- Ga3AlO6 (Cm, #8), neutral Al_Ga (site 3 of 3), 30-atom cell: PBEsol average outward breathing displacement of the defect's nearest neighbours -0.061 angstrom, largest host-atom relaxation distance 0.064 angstrom